Computed values

Si: silicon with 3 O added, structure 657cde was studied in r2SCAN, where its relative energy (starting structure = 0) equals -0.35 eV.